Simulation summary

- CsHSe (No. 11): PBEsol mean electron effective mass 0.34 m_e
- FrICl2 (No. 166): r2SCAN mean electron effective mass 0.91 m_e
- LaInZnTe3 (P21/m): PBEsol mean electron effective mass 0.21 m_e
- Bi2Sb4S3Te6 (No. 8): HISS mean electron effective mass 0.24 m_e
- ordered Li3As0.5Sb0.5 (No. 187): BLYP mean electron effective mass 0.30 m_e
- BaZrO3 (barium zirconate) (No. 148): LDA mean electron effective mass 0.49 m_e
- Ga6P5As (P31m): HISS mean electron effective mass 0.19 m_e
- CaOBr (No. 12): mBEEF (remark: doubtful) mean electron effective mass 1.37 m_e